First-principles data

Formula, Space group, Functional, Lightness in the CIE L*a*b* color space, a* value, b* value, CIELAB chroma
Ca3HfNb3N8, R-3m, r2SCAN, 63, -5, -7, 8
YRhGe3, I4mm, r2SCAN, 80, 4, 1, 4
Ca4RhCuZn2, P-6m2, r2SCAN+rVV10, 82, 0.00, 8, 8
Ti2PdAu, P4/mmm, r2SCAN, 76, 2, 2, 3
Sr6Sn2Ge, P-62m, r2SCAN, 77, -5, 12, 13
Ta4InC2S, P-6m2, r2SCAN, 75, 5, 5, 7
TbSb, Fm-3m, r2SCAN+rVV10, 68, 0.00, 0.00, 1
Mg2Ni2Ga3, C2/m, r2SCAN, 79, 0.00, 5, 5
ZrPd2In2, Pmmn, r2SCAN, 77, 1, 6, 6
BaAu3Ge, P4/nmm, r2SCAN, 77, 1, 3, 3
Ti2IrPdCu2In2, P-4m2, r2SCAN, 74, 4, 5, 6
Ca2Cu5Zn4, Fmmm, r2SCAN, 87, 0.00, 9, 9
Mg7Sn5, C2/m, r2SCAN, 80, 1, -7, 7
Y3Mg3ZnGa2, P-62m, r2SCAN, 84, -7, 5, 9
FeGaAl, Pmmm, r2SCAN, 74, 3, 9, 9
Ba2IrPtN, P4/mmm, r2SCAN+rVV10, 73, 1, 1, 2